[r2SCAN] Si2V (space group No. 180), fluorine trapped by the vanadium vacancy, F next to 3 Si: F LVM energy (lowest of 3 modes, fixed host) = 23 meV, intermediate ħω of the three localized F modes in a rigid host lattice = 33 meV, energy of the highest of the three local vibrational modes of F in a frozen host lattice = 51 meV